First-principles data

- rorisite (CaFCl) [P4/nmm]: GGA-PBE bulk modulus 46 GPa
- Hf3Si3P8 [Imm2], Zr substituting for Hf (site 1 of 2), 1 in 6: LDA lattice constant a 7.076 angstrom, b lattice parameter 7.511 angstrom, cell length c 10.04 angstrom, average distance from the dopant site to its 6 nearest neighbors 2.599 angstrom, volume change per atom 0.294 %